Simulation summary

DFT (r2SCAN) run on Al at the Σ3 (112)[1-10] symmetric tilt grain boundary in fcc Ir, one solute atom per 0.72 nm² (remark: not checked against measurements) finished: free-surface segregation energy from a substitutional site in bulk Ir (negative if bound) (solute at its most stable site on either fracture surface) = -0.65 eV